DFT results

| formula | symmetry | method | remark | energy of mixing from KZn2GaSe4 and KHg2GaSe4 in the I-4 structure [meV/atom] |
|---|---|---|---|---|
| KZnHgGaSe4 | I-4, #82 | HSE06 | doubtful: the cell and its end members may not have kept one structure | 3.114 |